Computed values

According to DFT (PBEsol), GaBN$_{2}$ [P$\bar{4}$m2] (remark: doubtful: the cell and its end members may not have kept one structure) has a GaN–BN mixing energy (F$\bar{4}$3m endmembers as reference) of 330.5 meV per atom.